Simulation summary

r2SCAN+rVV10 run on Mn3 Pd7 (C2/m, #12), (201̄) face finished: work function φ = 4.65 eV
DFT-r2SCAN run on In2 Pr3 Sn3 (Cmcm, #63), (111) face finished: work function φ = 4.02 eV
DFT-r2SCAN run on Mn8Ir (I4/mmm), (310) surface finished: work function φ = 3.73 eV
r2SCAN+rVV10 run on Li1 Sn1 (Fd3̄m, #227), (211) face finished: work function φ = 3.60 eV
DFT-r2SCAN run on N5 Tm4 Zr1 (I4/m, #87), (310) face finished: work function φ = 1.96 eV
DFT-r2SCAN run on O1 Sc4 Zr1 (C2/c, #15), (111) face finished: work function φ = 3.38 eV
DFT-r2SCAN run on Cu3 Ge1 Pt4 (I4/mmm, #139), (116) face finished: work function φ = 5.03 eV
DFT-r2SCAN run on Sc2Ti2N3 (C2/m), (101) surface finished: work function φ = 2.96 eV